First-principles data

Formula  Theory  ΔE vs. initial structure [eV]
Si: the Si(001) surface with 1 B, 1 P, 1 Si and 1 H added, structure 84a567  Ours   (PBEsol)  -2.49